First-principles data

When a Si vacancy (charge 0; 6.7 Å into the Si from the interface; nearest its centre are Si at 2.0 Å, Si at 2.0 Å and Si at 2.1 Å) in a stack of Si(110)–SiO2 interface is calculated with PBEsol on HSE06 geometries (remark: atoms' shifts narrowly missed their lab check; one small model of the interface), the change in Si 2p binding energy on introducing the defect (initial-state model, 3-atom average at 3.8 Å from the defect centre) is -0.05 eV, the change in Si 2p binding energy on introducing the defect (initial-state model, 5-atom average at 3.9 Å from the defect centre) is -0.08 eV and the defect-induced Si 2p core-level binding-energy shift without final-state effects, for an individual atom 4.3 Å from the defect centre is -0.04 eV.